Computed values

NaSrI2Br (P21/m) / r2SCAN+rVV10 / heat of formation: -1.85 eV atom⁻¹